| crystal | space group | system | theory | remark | ²⁹Si principal hyperfine coupling constant (smallest in magnitude) [MHz] | intermediate-magnitude principal value of the ²⁹Si hyperfine tensor [MHz] | ²⁹Si A-tensor eigenvalue of greatest magnitude [MHz] |
|---|---|---|---|---|---|---|---|
| 3C-SiC | F-43m | W on Si's site, 3C polytype, charge 0, spin 1, about Td symmetry, nucleus: Si with 4 C at 1.87 to 1.89 Å, 3.12 Å from the atom with the most spin, mean of 12 alike | HSE06 hybrid DFT | the isotropic part lacks core polarization | -27.8 | -27.9 | -32.5 |